{"compound": "Li2O2 (dilithium peroxide)", "space_group": "R3m", "method": "r2SCAN + SOC", "spin-orbit-induced spin splitting in the valence band [meV]": 0.00, "spin splitting Δ_CB [meV]": 0.00}
{"compound": "Na3BaSr2BiSb2", "space_group": "Amm2", "method": "r2SCAN + SOC", "spin-orbit-induced spin splitting in the valence band [meV]": 0.00, "valence-band spin-splitting coefficient α [eV Å]": 0.06, "spin splitting Δ_CB [meV]": 0.00}
{"compound": "Ba3Sc2O6", "space_group": "I4/mmm", "method": "r2SCAN + SOC", "spin-orbit-induced spin splitting in the valence band [meV]": 0.00, "valence-band spin-splitting coefficient α [eV Å]": 0.00, "spin splitting Δ_CB [meV]": 0.00, "spin-splitting parameter α of the conduction band [eV Å]": 0.00}
{"compound": "Cs2U3HfO12", "space_group": "R-3m", "method": "r2SCAN + SOC", "spin-orbit-induced spin splitting in the valence band [meV]": 0.00, "valence-band spin-splitting coefficient α [eV Å]": 0.00, "spin splitting Δ_CB [meV]": 0.00, "spin-splitting parameter α of the conduction band [eV Å]": 0.00}
{"compound": "C5H9N9O2S", "space_group": "P-1", "method": "r2SCAN + SOC", "spin-orbit-induced spin splitting in the valence band [meV]": 0.00, "valence-band spin-splitting coefficient α [eV Å]": 0.00, "spin splitting Δ_CB [meV]": 0.00, "spin-splitting parameter α of the conduction band [eV Å]": 0.00}
{"compound": "SBr3Cl", "space_group": "Pmn2_1", "method": "r2SCAN + SOC", "spin-orbit-induced spin splitting in the valence band [meV]": 15, "valence-band spin-splitting coefficient α [eV Å]": 0.28, "spin splitting Δ_CB [meV]": 70, "spin-splitting parameter α of the conduction band [eV Å]": 0.06}
{"compound": "Rb3Ac3HfO8", "space_group": "R-3m", "method": "r2SCAN + SOC", "spin-orbit-induced spin splitting in the valence band [meV]": 0.00, "valence-band spin-splitting coefficient α [eV Å]": 0.00, "spin splitting Δ_CB [meV]": 0.00, "spin-splitting parameter α of the conduction band [eV Å]": 0.00}
{"compound": "O3-NaRhO2", "method": "r2SCAN + SOC", "spin-orbit-induced spin splitting in the valence band [meV]": 0.00, "valence-band spin-splitting coefficient α [eV Å]": 0.00, "spin splitting Δ_CB [meV]": 0.00, "spin-splitting parameter α of the conduction band [eV Å]": 0.00}
{"compound": "Na5InS4", "space_group": "P2_1/m", "method": "r2SCAN + SOC", "spin-orbit-induced spin splitting in the valence band [meV]": 0.00, "valence-band spin-splitting coefficient α [eV Å]": 0.00, "spin splitting Δ_CB [meV]": 0.00, "spin-splitting parameter α of the conduction band [eV Å]": 0.00}
{"compound": "BaSn2S3", "space_group": "Pm", "method": "r2SCAN + SOC", "spin-orbit-induced spin splitting in the valence band [meV]": 6, "valence-band spin-splitting coefficient α [eV Å]": 0.29, "spin splitting Δ_CB [meV]": 21, "spin-splitting parameter α of the conduction band [eV Å]": 0.50}
{"compound": "LiBiPd2O4", "space_group": "P4/nmm", "method": "r2SCAN + SOC", "spin-orbit-induced spin splitting in the valence band [meV]": 0.00, "valence-band spin-splitting coefficient α [eV Å]": 0.00, "spin splitting Δ_CB [meV]": 0.00, "spin-splitting parameter α of the conduction band [eV Å]": 0.00}
{"compound": "Li3InRh2O6", "space_group": "C2/m", "method": "r2SCAN + SOC", "spin-orbit-induced spin splitting in the valence band [meV]": 0.00, "valence-band spin-splitting coefficient α [eV Å]": 0.00, "spin splitting Δ_CB [meV]": 0.00, "spin-splitting parameter α of the conduction band [eV Å]": 0.00}